Simulation summary

In₃AlSb₄ (Pmm2), +0.75% (100) biaxial strain; SevenNet-0 (machine-learned potential); energy relative to the unstrained structure 0.679 meV atom⁻¹; mean in-plane stress σ∥ (positive = tensile) 0.417 GPa
InN (F-43m); DFT-PBEsol; Vickers hardness predicted by an empirical model 7.981 GPa; vL (polycrystal) 5.455 km/s; transverse sound velocity vt of the polycrystalline aggregate 2.760 km/s; ΘD (elastic) 370.1 K [experiment: InN (P63mc): Vickers hardness 11.2 GPa, Debye temperature 660 K (calorimetric, fit over narrow temperature range, heat capacity Debye fit)]
delafossite ScAgO₂; DFT-PBE; CBM effective mass 0.56 mₑ
Ti₂NbVO₈ (Pmmm), -1% (100) biaxial strain; DFT-PBEsol; V/N 10.5 Å^3/atom
Mo₃InS₃ (P6₃/m); DFT-PBE (remark: doubtful: it includes the strain energy of another functional's geometry); formation energy -0.48 eV atom⁻¹
tetragonal BiOBr, +0.8% (001) biaxial strain; DFT-r2SCAN; CBM effective mass 0.38 mₑ
BaAl₂ (Fd3̄m); DFT-r2SCAN; electronic DOS in a window of about ±0.2 eV centered on the Fermi energy 0.496 states/eV per atom
BaAg2ZrTe4 (Cmm2), +2% uniaxial strain along [100]; HSE03; computed smallest direct gap 1.973 eV